At the LAK on r²SCAN geometries level, an O atom (of a hydroxyl; neighbours Ga at 1.96 Å (which has 4 O), In at 2.23 Å (5 O), Zn at 2.25 Å (4 O); H at 0.969 Å; 0.97 Å from the defect) at interstitial H (charge -1; as a hydroxyl; nearest metals Ga at 2.4 Å, Zn at 2.6 Å, In at 2.6 Å, Ga at 3.0 Å and Ga at 3.1 Å) in a-InGaZnO4 at a low density of 4.75 g/cm³ (remark: such values missed their lab check; a learned potential made the glass; metals trap two of the electrons, and in HSE06 such forms are almost never as stable as charge +1; includes a lasting rearrangement of the glass) shows a quadrupole coupling C_Q of ¹⁷O of -7.39 MHz and a field-gradient asymmetry η of 0.53.
At the LAK on r²SCAN geometries level, an O atom (bonded to 3 In and 1 Zn at 1.96 to 2.21 Å) in amorphous multicomponent oxide with In, Ga and Zn cations in a mole ratio of 4:2:3 (sample 1, generated by quenching, no defect introduced) (remark: such values missed their lab check; a learned potential made the glass) shows a quadrupole coupling C_Q of ¹⁷O of 2.28 MHz.
At the r²SCAN with semicore states level, an O atom (bonded to 2 In and 2 Ga at 1.87 to 2.33 Å) in amorphous In-Ga oxide (In:Ga = 1:1) (defect-free, quenched sample 4) (remark: such values missed their lab check; a learned potential made the glass) shows a quadrupole coupling C_Q of ¹⁷O of -2.34 MHz.
According to HSE06 on r²SCAN geometries, an O atom (bonded to 3 Ga; 2.68 Å from the defect) at interstitial H (charge -1; as a hydroxyl; nearest metals Ga at 2.4 Å, Ga at 2.5 Å, Ga at 2.5 Å, Ga at 2.6 Å and Ga at 2.7 Å) in amorphous Ga2O3 (remark: such values missed their lab check; a learned potential made the glass; metals trap two of the electrons, and in HSE06 such forms are almost never as stable as charge +1; includes a lasting rearrangement of the glass) has a quadrupole coupling C_Q of ¹⁷O of 5.60 MHz.
According to HSE06 on r²SCAN geometries, an O atom (neighbours In at 2.11 Å (which has 5 O), In at 2.16 Å (6 O), In at 2.23 Å (6 O), Zn at 2.26 Å (4 O), Zn at 2.34 Å (5 O); 2.33 Å from the defect) at interstitial H (charge -1; as H on metal; nearest metals Zn at 1.7 Å, Zn at 1.7 Å, In at 2.6 Å, Zn at 2.8 Å and Zn at 3.0 Å) in amorphous In-Zn oxide (In:Zn = 1:3) (remark: such values missed their lab check; a learned potential made the glass; usually not the lowest form at this charge; includes a lasting rearrangement of the glass) has a quadrupole coupling C_Q of ¹⁷O of -1.77 MHz and a field-gradient asymmetry η of 0.54.
At the HSE06 on r²SCAN geometries level, an O atom (bonded to 3 In; to 3 In and 1 Zn without the defect; 2.27 Å from the defect) at interstitial H (charge -1; as a hydroxyl; nearest metals In at 2.7 Å, In at 2.7 Å, In at 2.9 Å, In at 3.1 Å and Zn at 3.1 Å) in amorphous oxide of In and Zn in the atomic ratio 1:1 (remark: such values missed their lab check; a learned potential made the glass; it may ionize in a larger cell; metals trap two of the electrons, and in HSE06 such forms are almost never as stable as charge +1; includes a lasting rearrangement of the glass) shows a quadrupole coupling C_Q of ¹⁷O of 5.40 MHz.
According to r²SCAN with semicore states, an O atom (bonded to 1 In, 1 Ga and 1 Zn at 1.79 to 2.15 Å) in amorphous multicomponent oxide with In, Ga and Zn cations in a mole ratio of 2:1:1 (sample 5, generated by quenching, no defect introduced) (remark: such values missed their lab check; a learned potential made the glass) has a quadrupole coupling C_Q of ¹⁷O of 4.40 MHz.
At the HSE06 on r²SCAN geometries level, an O atom (bonded to 2 In, 1 Ga and 1 Zn; 2.79 Å from the defect) at an O vacancy holding one H (charge -1; as H on metal; the missing O was bonded to 2 In and 1 Zn; nearest metals In at 1.6 Å, In at 2.1 Å, In at 2.2 Å, Zn at 2.6 Å and Zn at 3.1 Å) in amorphous multicomponent oxide with In, Ga and Zn cations in a mole ratio of 3:1:1 (remark: such values missed their lab check; a learned potential made the glass; it may ionize in a larger cell; metals trap two of the electrons, and in HSE06 such forms are almost never as stable as charge +1) shows a quadrupole coupling C_Q of ¹⁷O of -2.20 MHz.